First-principles data

r2SCAN+rVV10 predicts that PH3 adsorbed on model SiOCH: methylated a-SiO$_{2}$, 2.8 Si-CH$_{3}$ nm⁻², 1.4 OH nm⁻² (supercell area of 1.45 nm²) (remark: one patch of a glass that a learned potential made; the slab may have a lower form) has a shift in the slab cell's dipole moment caused by adsorption (positive end towards vacuum counted as positive) of -0.02 e Å, a shift in the adsorption energy due to zero-point vibrations of 0.05 eV and an entropy change on adsorption (harmonic approximation, 250 °C, 1 bar) of -115 J/(mol K).